Computed values

IrNi₁₁ (space group P6̄2m) by BEEF-vdW -> average volume per atom 11.5 Å3/atom